| Formula | Space group | Method | Result |
|---|---|---|---|
| lanthanum hafnate (La2Hf2O7) | C2/m, No. 12 | DFT-r2SCAN | Voigt–Reuss–Hill shear modulus 25.02 GPa; Hill-averaged Young's modulus 69.73 GPa; Poisson's ratio (Voigt–Reuss–Hill average) 0.393; longitudinal sound speed in the polycrystalline material 4.759 km s⁻¹; transverse sound velocity v_t of the polycrystalline aggregate 1.996 km s⁻¹ |
| GeMnO4Rb | Pna2_1, No. 33 | PBE+U | largest on-site spin moment 3.870 Bohr magnetons |